Simulation summary

When Nb<sub>12</sub>MoW<sub>3</sub> (I4/mmm, No. 139) ((001) biaxial strain, ε = -0.5%) is calculated with PBEsol, the average volume per atom is 17 Å³/atom.